CdKRbO2 (space group I4mm) (+3% biaxial strain in the (001) plane, other dimensions held) was studied in r2SCANh, where its calculated band gap equals 2.7 eV. karrooite (Ti2MgO5) (space group Cmcm) (+1.8% shear strain between [010] and [100]) was studied in r2SCAN, where its hole mass (harmonic mean over directions) equals 1.078 m_e, its energy relative to the unstrained cell equals 0.618 meV/atom and its shear stress equals 0.996 GPa. Within GW (G0W0 from r2SCAN), Al2ScLaO6 (space group P-3m1) is found to have a calculated smallest direct gap of 5.612 eV and a median energy of the optical transitions of 11.34 eV. CsHoSe2 (space group R-3m) was studied in PET-OMat-S (machine-learned potential), where its volume equals 33 Å³/atom. Fe2CrCSn (space group P4/mmm) was studied in rVV10, where its density of states within about 0.2 eV of the Fermi level equals 0.795 states/eV per atom, its spin polarisation near the Fermi level equals -17.99 % and its largest spin moment on one atom equals 1.391 μB. GdLaH2I4 (space group C2/m) was studied in r2SCAN+D3(BJ), where its largest spin moment on one atom equals 6.955 μB. Hg5ZnBe2S8 (space group C2) was studied in HSE06, where its calculated band gap equals 1.7 eV. Within HSE06, AgC2N3 (space group Cmcm) (-1% uniaxial strain along [001]) (remark: doubtful) is found to have a hole mass (harmonic mean over directions) of 1.113 m_e. Within HSE06, TaBiSe4 (space group Pnna) is found to have a calculated band gap of 0.2 eV. BiZr6Ti (space group P-3) was studied in MACE-MPA-0 (machine-learned potential), where its formation energy equals -0.1 eV/atom. Within r2SCAN, TaTl2RbSe4 (space group I-42m) is found to have a lowest optical phonon at the zone centre (negative if imaginary) of 25.23 cm⁻¹. ZnMg3Ba4 (space group P4/mmm) (+1.2% biaxial strain in the (001) plane) was studied in r2SCAN+SOC, where its volume equals 40 Å³/atom. Cd5MgSe4Te2 (space group P3m1) (+0.8% uniaxial strain along [11-20]) was studied in LDA (remark: doubtful: the gap is so narrow that the bands may be crossed or inverted), where its calculated band gap equals 0.1 eV. Within r2SCAN+rVV10, SnTi2S3Se3 (space group P3m1) is found to have a volume of 22 Å³/atom. Al2Ga6Se5S3 (space group P3m1) (at 4 GPa) was studied in r2SCAN+D3(BJ), where its volume equals 21 Å³/atom. Within PET-OMat-S (machine-learned potential), AlGa6P6Sb (space group R3m) is found to have a formation energy of -0.4 eV/atom.